First-principles data

In5AlP6 (Cm) was studied in PBE, where its electron effective mass equals 0.07 electron masses.
BaO$_6$PbZr$_2$ (Pmm2) ([001] axis strained uniaxially by +3%) was studied in r2SCAN, where its electron effective mass equals 0.68 electron masses.
Within rev-vdW-DF2, Ge$_2$Si (Imma) (+2.25% shear, axes [001] and [100]) (remark: doubtful: the gap is so narrow that the bands may be inverted) is found to have an electron effective mass of 0.12 electron masses.
strontium zirconate (SrZrO$_3$) (Imma) was studied in PBEsol, where its electron effective mass equals 0.54 electron masses.
GaInS$_2$ (R3m) was studied in optB88-vdW, where its electron effective mass equals 0.13 electron masses.
Within PBEsol, ZnSiN2 (R3m) is found to have an electron effective mass of 0.22 electron masses.
Within r2SCAN, CuLuO$_2$ (R$\bar{3}$m) (under an applied pressure of 1.5 GPa) is found to have an electron effective mass of 0.67 electron masses.
Hf$_2$O$_8$ScTa (I$\bar{4}$) (+3% biaxial strain parallel to (001)) was studied in rSCAN, where its electron effective mass equals 1.79 electron masses.